DFT results

formula; functional; remark; result
gas-phase reaction Mo(C6H6)2 → Mo(C6H6) + C6H6; RPBE//PBE0-D3(BJ); not checked against measurements; reaction enthalpy at 298 K 268.0 kJ/mol
gas-phase dissociative ionization e⁻ + SiF2(SMe) → SiF2 + SMe⁺ + 2 e⁻; PBE0-D3(BJ)//ωB97X-D3(BJ); not checked against measurements; thermochemical threshold energy at 0 K 10.92 eV